- TiN (100) (bare starting surface, added hydrogen coverage 1.4 nm⁻²), recoil ejection of TiH from the surface, 0.71 nm² cell, 0 K, initial velocity along the outward normal given to the whole TiH unit, which is anchored by 5 Ti-N bonds and whose Ti sits 1.75 Å below the top atom: r²SCAN molecular dynamics (remark: not checked against measurements) residual outward E_trans of escaped TiH (est., E_recoil = 8.95 eV) 0.08 eV, residual outward E_trans of escaped TiH (est., E_recoil = 9.442 eV) 0.58 eV, residual outward E_trans of escaped TiH (est., E_recoil = 12.24 eV) 3.30 eV